Compound, System, Theory, Remark, Result
clean Al(111), "ordered monolayer of the thiol C12H10S (R-SH → RS* + ½ H2, R = biphenyl-4-yl)", optB88-vdW on rev-vdW-DF2 geometries, "not checked against measurements; a thicker slab binds a little more weakly; a small difference, which magnifies errors", energy change per molecule added on taking the packing density from 3.63 to 4.15 per nm² (negative if energy is released) -1.6 eV; energy change per molecule added on taking the packing density from 4.15 to 4.84 per nm² (negative if energy is released) -1.3 eV
bare (110)-oriented RuAl surface, "ordered monolayer of the carboxylic acid C13H26O2 (R-COOH → RCOO* + ½ H2, R = dodecyl)", optB88-vdW on rev-vdW-DF2 geometries, "not checked against measurements; r2SCAN+rVV10's magnetism here may be an artefact; a small difference, which magnifies errors", energy change per molecule added on taking the packing density from 3.19 to 3.99 per nm² (negative if energy is released) -2.9 eV; energy change per molecule added on taking the packing density from 3.99 to 5.32 per nm² (negative if energy is released) -3.1 eV
clean Au(111), "ordered monolayer of the amine C12H27N (R-NH2 → RNH2*, R = dodecyl)", r2SCAN+rVV10 on rev-vdW-DF2 geometries, "not checked against measurements; without the herringbone reconstruction; a small difference, which magnifies errors; at one density or more, not every molecule is bonded to the surface", energy change per molecule added on taking the packing density from 4.58 to 5.49 per nm² (negative if energy is released) -2.4 eV
(110) face of Si with one Si–H bond per top-layer atom, "ordered monolayer of the alkene C20H40 (Si-H* + R-CH=CH2 → Si-CH2CH2R*, R = octadecyl)", optB88-vdW on rev-vdW-DF2 geometries, "not checked against measurements; a small difference, which magnifies errors", energy change per molecule added on taking the packing density from 3.19 to 4.79 per nm² (negative if energy is released) -3.5 eV
bare rutile SnO2(110), "ordered monolayer of the carboxylic acid C7H5F9O2 (R-COOH → RCOO* + H*, R = 1H,1H,2H,2H-perfluorohexyl, H* on a surface anion)", r2SCAN+rVV10 on rev-vdW-DF2 geometries, "not checked against measurements; sensitive to the slab's thickness; a small difference, which magnifies errors", energy change per molecule added on taking the packing density from 1.86 to 2.33 per nm² (negative if energy is released) -3.2 eV; energy change per molecule added on taking the packing density from 2.33 to 3.11 per nm² (negative if energy is released) -2.2 eV
bare wurtzite ZnO(10-10), "ordered monolayer of the thiol C11H22S (R-SH → RS* + H*, R = undec-10-enyl, H* on a surface anion)", optB88-vdW on rev-vdW-DF2 geometries, "not checked against measurements; a small difference, which magnifies errors", energy change per molecule added on taking the packing density from 2.98 to 3.98 per nm² (negative if energy is released) -2.9 eV; energy change per molecule added on taking the packing density from 3.98 to 4.47 per nm² (negative if energy is released) -2.2 eV
"bare θ-TaN(0001), ending in Ta", "ordered monolayer of the phosphonic acid C8H19O3P (R-PO(OH)2 → RPO3H* + ½ H2, R = octyl)", rev-vdW-DF2, "not checked against measurements; the uncoated surface has a lower, rebuilt form; a small difference, which magnifies errors; at one density or more, a head's P has sunk onto the metal, so it's no plain phosphonate; at one density or more, a packing that reacted further is lower, so the layer may not last; at one density or more, a proton has passed between the heads, so the equation gives their average form", energy change per molecule added on taking the packing density from 3.36 to 3.84 per nm² (negative if energy is released) -7.0 eV; energy change per molecule added on taking the packing density from 3.84 to 4.48 per nm² (negative if energy is released) -2.3 eV
clean Ag(111), "ordered monolayer of the phosphonic acid C6H7O3P (R-PO(OH)2 → RPO3H* + ½ H2, R = phenyl)", rev-vdW-DF2, "not checked against measurements; a small difference, which magnifies errors", energy change per molecule added on taking the packing density from 3.47 to 3.97 per nm² (negative if energy is released) -2.1 eV; energy change per molecule added on taking the packing density from 3.97 to 4.63 per nm² (negative if energy is released) -1.8 eV
"β-Ga2O3, clean (010) surface", "ordered monolayer of the sulfonic acid C10H5F17O3S (R-SO3H → RSO3* + H*, R = 1H,1H,2H,2H-perfluorodecyl, H* on a surface anion)", rev-vdW-DF2, "not checked against measurements; the uncoated surface has a lower, rebuilt form; a small difference, which magnifies errors", energy change per molecule added on taking the packing density from 1.46 to 2.91 per nm² (negative if energy is released) -2.9 eV
bare (110)-oriented NiAl surface, "ordered monolayer of the phosphonic acid C6H2F5O3P (R-PO(OH)2 → RPO3H* + ½ H2, R = pentafluorophenyl)", BEEF-vdW on rev-vdW-DF2 geometries, "not checked against measurements; a small difference, which magnifies errors", energy change per molecule added on taking the packing density from 2.89 to 3.46 per nm² (negative if energy is released) -1.6 eV; energy change per molecule added on taking the packing density from 3.46 to 4.33 per nm² (negative if energy is released) -0.9 eV
"fully OH-capped 4H-SiC(0001) surface, one OH per topmost Si", "ordered monolayer of the silanetriol C2H8O3Si (O-H* + R-Si(OH)3 → O-Si(OH)2R* + H2O, R = ethyl)", r2SCAN+rVV10 on rev-vdW-DF2 geometries, "not checked against measurements; on the hexagonally stacked one of this polytype's two terraces; the silanes aren't cross-linked; a small difference, which magnifies errors", energy change per molecule added on taking the packing density from 3.49 to 4.07 per nm² (negative if energy is released) 0.3 eV; energy change per molecule added on taking the packing density from 4.07 to 4.88 per nm² (negative if energy is released) 2.3 eV
clean Pd(111), "ordered monolayer of the phosphonic acid C12H27O3P (R-PO(OH)2 → RPO3H* + ½ H2, R = dodecyl)", optB88-vdW on rev-vdW-DF2 geometries, "not checked against measurements; r2SCAN+rVV10's magnetism here may be an artefact; a small difference, which magnifies errors; at one density or more, without spin, though the layer may be magnetic", energy change per molecule added on taking the packing density from 3.81 to 4.36 per nm² (negative if energy is released) -1.6 eV; energy change per molecule added on taking the packing density from 4.36 to 5.09 per nm² (negative if energy is released) -1.6 eV
clean W(110), "ordered monolayer of the thiol C18H38S (R-SH → RS* + ½ H2, R = octadecyl)", optB88-vdW on rev-vdW-DF2 geometries, "not checked against measurements; a small difference, which magnifies errors", energy change per molecule added on taking the packing density from 3.54 to 4.04 per nm² (negative if energy is released) -4.2 eV; energy change per molecule added on taking the packing density from 4.04 to 4.72 per nm² (negative if energy is released) -4.6 eV
clean Ni(111), "ordered monolayer of the phosphonic acid C6H7O3P (R-PO(OH)2 → RPO3H* + ½ H2, R = phenyl)", optB88-vdW on rev-vdW-DF2 geometries, "not checked against measurements; a small difference, which magnifies errors", energy change per molecule added on taking the packing density from 3.21 to 3.85 per nm² (negative if energy is released) -2.9 eV; energy change per molecule added on taking the packing density from 3.85 to 4.81 per nm² (negative if energy is released) -1.4 eV
clean Ir(111), "ordered monolayer of the phosphonic acid C11H25O4P (R-PO(OH)2 → RPO3H* + ½ H2, R = 11-hydroxyundecyl)", rev-vdW-DF2, "not checked against measurements; a thicker slab probably binds a little more strongly; a small difference, which magnifies errors", energy change per molecule added on taking the packing density from 3.93 to 4.49 per nm² (negative if energy is released) -1.7 eV; energy change per molecule added on taking the packing density from 4.49 to 5.24 per nm² (negative if energy is released) -1.6 eV
bare (10-10)-oriented AlN surface, "ordered monolayer of the alcohol C18H38O (R-OH → RO* + H*, R = octadecyl, H* on a surface anion)", optB88-vdW on rev-vdW-DF2 geometries, "not checked against measurements; a small difference, which magnifies errors", energy change per molecule added on taking the packing density from 2.59 to 3.24 per nm² (negative if energy is released) -5.3 eV; energy change per molecule added on taking the packing density from 3.24 to 4.32 per nm² (negative if energy is released) -5.4 eV